binary-encounter-Bethe (BEB) theory on Hartree-Fock orbitals with an ωB97M-V threshold gives gaseous TiCl3(SMe) (name: trichloro(methanethiolato)titanium) (remark: not checked against measurements; Hartree-Fock's electronic state may differ from DFT's) a total cross section for ionization by electron impact at 70 eV of 17.8 Å², a total cross section for ionization by electron impact at 100 eV of 17.2 Å², a total cross section for ionization by electron impact at 200 eV of 13.5 Å², a total cross section for ionization by electron impact at 500 eV of 7.83 Å² and a total cross section for ionization by electron impact at 1000 eV of 4.73 Å².

binary-encounter-Bethe (BEB) theory on Hartree-Fock orbitals with an ωB97M-V threshold gives gaseous 1,2,4,5-C6H2F4 (name: 1,2,4,5-tetrafluorobenzene) (remark: not checked against measurements) a total cross section for ionization by electron impact at 70 eV of 12.5 Å², a total cross section for ionization by electron impact at 100 eV of 13.1 Å², a total cross section for ionization by electron impact at 200 eV of 11.5 Å², a total cross section for ionization by electron impact at 500 eV of 7.35 Å² and a total cross section for ionization by electron impact at 1000 eV of 4.62 Å².

binary-encounter-Bethe (BEB) theory on Hartree-Fock orbitals with an ωB97M-V threshold gives gaseous BBr2I (name: dibromoiodoborane) (remark: not checked against measurements) a total cross section for ionization by electron impact at 70 eV of 14.1 Å², a total cross section for ionization by electron impact at 100 eV of 13.1 Å², a total cross section for ionization by electron impact at 200 eV of 9.74 Å², a total cross section for ionization by electron impact at 500 eV of 5.42 Å² and a total cross section for ionization by electron impact at 1000 eV of 3.21 Å².

binary-encounter-Bethe (BEB) theory on Hartree-Fock orbitals with an ωB97M-V threshold gives gaseous SnMe(OMe)3 (name: trimethoxo(methyl)tin) (remark: not checked against measurements) a total cross section for ionization by electron impact at 70 eV of 19.2 Å², a total cross section for ionization by electron impact at 100 eV of 19.1 Å², a total cross section for ionization by electron impact at 200 eV of 15.6 Å², a total cross section for ionization by electron impact at 500 eV of 9.32 Å² and a total cross section for ionization by electron impact at 1000 eV of 5.69 Å².

binary-encounter-Bethe (BEB) theory on Hartree-Fock orbitals with an ωB97M-V threshold predicts that gaseous PI (name: phosphorus monoiodide) (remark: not checked against measurements) has a total cross section for ionization by electron impact at 70 eV of 8.96 Å², a total cross section for ionization by electron impact at 100 eV of 8.13 Å², a total cross section for ionization by electron impact at 200 eV of 5.83 Å², a total cross section for ionization by electron impact at 500 eV of 3.17 Å² and a total cross section for ionization by electron impact at 1000 eV of 1.86 Å².

binary-encounter-Bethe (BEB) theory on Hartree-Fock orbitals with an ωB97M-V threshold predicts that gaseous Sn(vinyl)2 (name: divinyltin) (remark: not checked against measurements) has a total cross section for ionization by electron impact at 70 eV of 14.3 Å², a total cross section for ionization by electron impact at 100 eV of 13.5 Å², a total cross section for ionization by electron impact at 200 eV of 10.2 Å², a total cross section for ionization by electron impact at 500 eV of 5.79 Å² and a total cross section for ionization by electron impact at 1000 eV of 3.46 Å².

binary-encounter-Bethe (BEB) theory on Hartree-Fock orbitals with an ωB97M-V threshold gives gaseous SiBr(NMe2)3 (name: bromotris(dimethylamino)silane) (remark: not checked against measurements) a total cross section for ionization by electron impact at 70 eV of 29.8 Å², a total cross section for ionization by electron impact at 100 eV of 28.9 Å², a total cross section for ionization by electron impact at 200 eV of 22.8 Å², a total cross section for ionization by electron impact at 500 eV of 13.3 Å² and a total cross section for ionization by electron impact at 1000 eV of 8.03 Å².

binary-encounter-Bethe (BEB) theory on Hartree-Fock orbitals with an ωB97M-V threshold gives gaseous RuCp(SiH3)(CO)2 (name: dicarbonyl(cyclopentadienyl)(silyl)ruthenium) (remark: not checked against measurements; Hartree-Fock's electronic state may differ from DFT's) a total cross section for ionization by electron impact at 70 eV of 23.7 Å², a total cross section for ionization by electron impact at 100 eV of 23.4 Å², a total cross section for ionization by electron impact at 200 eV of 19.0 Å², a total cross section for ionization by electron impact at 500 eV of 11.4 Å² and a total cross section for ionization by electron impact at 1000 eV of 6.98 Å².

binary-encounter-Bethe (BEB) theory on Hartree-Fock orbitals with an ωB97M-V threshold gives gaseous TiCl3(NEt2) (name: trichloro(diethylamido)titanium) (remark: not checked against measurements; Hartree-Fock's electronic state may differ from DFT's) a total cross section for ionization by electron impact at 70 eV of 23.8 Å², a total cross section for ionization by electron impact at 100 eV of 23.3 Å², a total cross section for ionization by electron impact at 200 eV of 18.6 Å², a total cross section for ionization by electron impact at 500 eV of 10.9 Å² and a total cross section for ionization by electron impact at 1000 eV of 6.62 Å².

binary-encounter-Bethe (BEB) theory on Hartree-Fock orbitals with an ωB97M-V threshold gives gaseous WH2Cl2 (name: dichlorodihydridotungsten) (remark: not checked against measurements; Hartree-Fock's electronic state may differ from DFT's) a total cross section for ionization by electron impact at 70 eV of 11.4 Å², a total cross section for ionization by electron impact at 100 eV of 11.0 Å², a total cross section for ionization by electron impact at 200 eV of 8.59 Å², a total cross section for ionization by electron impact at 500 eV of 4.98 Å² and a total cross section for ionization by electron impact at 1000 eV of 3.01 Å².

binary-encounter-Bethe (BEB) theory on Hartree-Fock orbitals with an ωB97M-V threshold gives gaseous S(OMe)2 (name: dimethoxosulfur) (remark: not checked against measurements) a total cross section for ionization by electron impact at 70 eV of 11.5 Å², a total cross section for ionization by electron impact at 100 eV of 11.4 Å², a total cross section for ionization by electron impact at 200 eV of 9.34 Å², a total cross section for ionization by electron impact at 500 eV of 5.61 Å² and a total cross section for ionization by electron impact at 1000 eV of 3.43 Å².

binary-encounter-Bethe (BEB) theory on Hartree-Fock orbitals with an ωB97M-V threshold gives gaseous Zr(CH2SiMe3)Cl3 (name: trichloro(trimethylsilylmethyl)zirconium) (remark: not checked against measurements; Hartree-Fock's electronic state may differ from DFT's) a total cross section for ionization by electron impact at 70 eV of 26.6 Å², a total cross section for ionization by electron impact at 100 eV of 25.8 Å², a total cross section for ionization by electron impact at 200 eV of 20.2 Å², a total cross section for ionization by electron impact at 500 eV of 11.7 Å² and a total cross section for ionization by electron impact at 1000 eV of 7.02 Å².

binary-encounter-Bethe (BEB) theory on Hartree-Fock orbitals with an ωB97M-V threshold predicts that gaseous TaCl4(SMe) (name: tetrachloro(methanethiolato)tantalum) (remark: not checked against measurements; Hartree-Fock's electronic state may differ from DFT's) has a total cross section for ionization by electron impact at 70 eV of 21.6 Å², a total cross section for ionization by electron impact at 100 eV of 20.9 Å², a total cross section for ionization by electron impact at 200 eV of 16.3 Å², a total cross section for ionization by electron impact at 500 eV of 9.39 Å² and a total cross section for ionization by electron impact at 1000 eV of 5.65 Å².

binary-encounter-Bethe (BEB) theory on Hartree-Fock orbitals with an ωB97M-V threshold gives gaseous PMe2(NHtBu) (name: (tert-butylamino)dimethylphosphine) (remark: not checked against measurements) a total cross section for ionization by electron impact at 70 eV of 22.0 Å², a total cross section for ionization by electron impact at 100 eV of 21.4 Å², a total cross section for ionization by electron impact at 200 eV of 16.8 Å², a total cross section for ionization by electron impact at 500 eV of 9.78 Å² and a total cross section for ionization by electron impact at 1000 eV of 5.90 Å².

binary-encounter-Bethe (BEB) theory on Hartree-Fock orbitals with an ωB97M-V threshold gives gaseous Si(CF3)Cl2 (name: dichloro(trifluoromethyl)silicon) (remark: not checked against measurements) a total cross section for ionization by electron impact at 70 eV of 11.9 Å², a total cross section for ionization by electron impact at 100 eV of 12.1 Å², a total cross section for ionization by electron impact at 200 eV of 10.2 Å², a total cross section for ionization by electron impact at 500 eV of 6.27 Å² and a total cross section for ionization by electron impact at 1000 eV of 3.89 Å².

binary-encounter-Bethe (BEB) theory on Hartree-Fock orbitals with an ωB97M-V threshold gives gaseous RhI(CO)2 (name: dicarbonyliodorhodium) (remark: not checked against measurements; Hartree-Fock's electronic state may differ from DFT's) a total cross section for ionization by electron impact at 70 eV of 14.8 Å², a total cross section for ionization by electron impact at 100 eV of 14.5 Å², a total cross section for ionization by electron impact at 200 eV of 11.7 Å², a total cross section for ionization by electron impact at 500 eV of 7.06 Å² and a total cross section for ionization by electron impact at 1000 eV of 4.33 Å².

binary-encounter-Bethe (BEB) theory on Hartree-Fock orbitals with an ωB97M-V threshold predicts that gaseous SnCl(NH2)2 (name: diamidochlorotin) (remark: not checked against measurements) has a total cross section for ionization by electron impact at 70 eV of 11.9 Å², a total cross section for ionization by electron impact at 100 eV of 11.4 Å², a total cross section for ionization by electron impact at 200 eV of 8.91 Å², a total cross section for ionization by electron impact at 500 eV of 5.14 Å² and a total cross section for ionization by electron impact at 1000 eV of 3.09 Å².

binary-encounter-Bethe (BEB) theory on Hartree-Fock orbitals with an ωB97M-V threshold predicts that gaseous TaF2Cl2 (name: dichlorodifluorotantalum) (remark: not checked against measurements; Hartree-Fock's electronic state may differ from DFT's) has a total cross section for ionization by electron impact at 70 eV of 11.1 Å², a total cross section for ionization by electron impact at 100 eV of 11.1 Å², a total cross section for ionization by electron impact at 200 eV of 9.26 Å², a total cross section for ionization by electron impact at 500 eV of 5.68 Å² and a total cross section for ionization by electron impact at 1000 eV of 3.51 Å².

binary-encounter-Bethe (BEB) theory on Hartree-Fock orbitals with an ωB97M-V threshold predicts that gaseous Ti(tBu)Cl3 (name: (tert-butyl)trichlorotitanium) (remark: not checked against measurements; Hartree-Fock's electronic state may differ from DFT's) has a total cross section for ionization by electron impact at 70 eV of 22.0 Å², a total cross section for ionization by electron impact at 100 eV of 21.5 Å², a total cross section for ionization by electron impact at 200 eV of 17.0 Å², a total cross section for ionization by electron impact at 500 eV of 9.97 Å² and a total cross section for ionization by electron impact at 1000 eV of 6.04 Å².

binary-encounter-Bethe (BEB) theory on Hartree-Fock orbitals with an ωB97M-V threshold gives gaseous In(OMe)3 (name: trimethoxoindium) (remark: not checked against measurements) a total cross section for ionization by electron impact at 70 eV of 17.2 Å², a total cross section for ionization by electron impact at 100 eV of 17.3 Å², a total cross section for ionization by electron impact at 200 eV of 14.5 Å², a total cross section for ionization by electron impact at 500 eV of 8.92 Å² and a total cross section for ionization by electron impact at 1000 eV of 5.52 Å².

binary-encounter-Bethe (BEB) theory on Hartree-Fock orbitals with an ωB97M-V threshold predicts that gaseous PH2(NHMe) (name: (methylamino)phosphine) (remark: not checked against measurements) has a total cross section for ionization by electron impact at 70 eV of 9.41 Å², a total cross section for ionization by electron impact at 100 eV of 9.03 Å², a total cross section for ionization by electron impact at 200 eV of 7.00 Å², a total cross section for ionization by electron impact at 500 eV of 4.03 Å² and a total cross section for ionization by electron impact at 1000 eV of 2.43 Å².

binary-encounter-Bethe (BEB) theory on Hartree-Fock orbitals with an ωB97M-V threshold predicts that gaseous Se(OMe)2 (name: dimethoxoselenium) (remark: not checked against measurements) has a total cross section for ionization by electron impact at 70 eV of 12.0 Å², a total cross section for ionization by electron impact at 100 eV of 11.9 Å², a total cross section for ionization by electron impact at 200 eV of 9.66 Å², a total cross section for ionization by electron impact at 500 eV of 5.77 Å² and a total cross section for ionization by electron impact at 1000 eV of 3.52 Å².

binary-encounter-Bethe (BEB) theory on Hartree-Fock orbitals with an ωB97M-V threshold gives gaseous GeF(dmamp) (name: (1-dimethylamino-2-methyl-2-propoxo)fluorogermanium) (remark: not checked against measurements) a total cross section for ionization by electron impact at 70 eV of 21.8 Å², a total cross section for ionization by electron impact at 100 eV of 21.7 Å², a total cross section for ionization by electron impact at 200 eV of 17.7 Å², a total cross section for ionization by electron impact at 500 eV of 10.6 Å² and a total cross section for ionization by electron impact at 1000 eV of 6.51 Å².

binary-encounter-Bethe (BEB) theory on Hartree-Fock orbitals with an ωB97M-V threshold predicts that gaseous nBu (name: butyl radical) (remark: not checked against measurements) has a total cross section for ionization by electron impact at 70 eV of 10.8 Å², a total cross section for ionization by electron impact at 100 eV of 10.5 Å², a total cross section for ionization by electron impact at 200 eV of 8.33 Å², a total cross section for ionization by electron impact at 500 eV of 4.85 Å² and a total cross section for ionization by electron impact at 1000 eV of 2.93 Å².

binary-encounter-Bethe (BEB) theory on Hartree-Fock orbitals with an ωB97M-V threshold predicts that gaseous Ir(NO) (name: nitrosyliridium) (remark: not checked against measurements; its ionization threshold is unsure; Hartree-Fock's electronic state may differ from DFT's) has a total cross section for ionization by electron impact at 70 eV of 9.87 Å², a total cross section for ionization by electron impact at 100 eV of 9.66 Å², a total cross section for ionization by electron impact at 200 eV of 7.87 Å², a total cross section for ionization by electron impact at 500 eV of 4.76 Å² and a total cross section for ionization by electron impact at 1000 eV of 2.92 Å².

binary-encounter-Bethe (BEB) theory on Hartree-Fock orbitals with an ωB97M-V threshold gives gaseous SnCl2(OMe) (name: dichloro(methoxo)tin) (remark: not checked against measurements) a total cross section for ionization by electron impact at 70 eV of 13.5 Å², a total cross section for ionization by electron impact at 100 eV of 13.1 Å², a total cross section for ionization by electron impact at 200 eV of 10.3 Å², a total cross section for ionization by electron impact at 500 eV of 6.00 Å² and a total cross section for ionization by electron impact at 1000 eV of 3.62 Å².

binary-encounter-Bethe (BEB) theory on Hartree-Fock orbitals with an ωB97M-V threshold predicts that gaseous SeI (name: selenium monoiodide) (remark: not checked against measurements) has a total cross section for ionization by electron impact at 70 eV of 9.18 Å², a total cross section for ionization by electron impact at 100 eV of 8.37 Å², a total cross section for ionization by electron impact at 200 eV of 6.05 Å², a total cross section for ionization by electron impact at 500 eV of 3.30 Å² and a total cross section for ionization by electron impact at 1000 eV of 1.94 Å².

binary-encounter-Bethe (BEB) theory on Hartree-Fock orbitals with an ωB97M-V threshold predicts that gaseous 1,3-C4H6 (name: 1,3-butadiene) (remark: not checked against measurements) has a total cross section for ionization by electron impact at 70 eV of 9.44 Å², a total cross section for ionization by electron impact at 100 eV of 9.17 Å², a total cross section for ionization by electron impact at 200 eV of 7.24 Å², a total cross section for ionization by electron impact at 500 eV of 4.22 Å² and a total cross section for ionization by electron impact at 1000 eV of 2.55 Å².

binary-encounter-Bethe (BEB) theory on Hartree-Fock orbitals with an ωB97M-V threshold predicts that gaseous YH2(NH2) (name: amidodihydridoyttrium) (remark: not checked against measurements; Hartree-Fock's electronic state may differ from DFT's) has a total cross section for ionization by electron impact at 70 eV of 8.49 Å², a total cross section for ionization by electron impact at 100 eV of 8.03 Å², a total cross section for ionization by electron impact at 200 eV of 6.17 Å², a total cross section for ionization by electron impact at 500 eV of 3.55 Å² and a total cross section for ionization by electron impact at 1000 eV of 2.14 Å².

binary-encounter-Bethe (BEB) theory on Hartree-Fock orbitals with an ωB97M-V threshold predicts that gaseous TeMeBr (name: bromo(methyl)tellurium) (remark: not checked against measurements) has a total cross section for ionization by electron impact at 70 eV of 12.1 Å², a total cross section for ionization by electron impact at 100 eV of 11.2 Å², a total cross section for ionization by electron impact at 200 eV of 8.31 Å², a total cross section for ionization by electron impact at 500 eV of 4.62 Å² and a total cross section for ionization by electron impact at 1000 eV of 2.74 Å².

binary-encounter-Bethe (BEB) theory on Hartree-Fock orbitals with an ωB97M-V threshold gives gaseous MnMe(CO)4 (name: tetracarbonyl(methyl)manganese) (remark: not checked against measurements; Hartree-Fock's electronic state may differ from DFT's) a total cross section for ionization by electron impact at 70 eV of 15.7 Å², a total cross section for ionization by electron impact at 100 eV of 16.2 Å², a total cross section for ionization by electron impact at 200 eV of 14.0 Å², a total cross section for ionization by electron impact at 500 eV of 8.90 Å² and a total cross section for ionization by electron impact at 1000 eV of 5.58 Å².

binary-encounter-Bethe (BEB) theory on Hartree-Fock orbitals with an ωB97M-V threshold predicts that gaseous Ge(SiH3)2 (name: bis(silyl)germanium) (remark: not checked against measurements) has a total cross section for ionization by electron impact at 70 eV of 13.0 Å², a total cross section for ionization by electron impact at 100 eV of 11.8 Å², a total cross section for ionization by electron impact at 200 eV of 8.50 Å², a total cross section for ionization by electron impact at 500 eV of 4.62 Å² and a total cross section for ionization by electron impact at 1000 eV of 2.71 Å².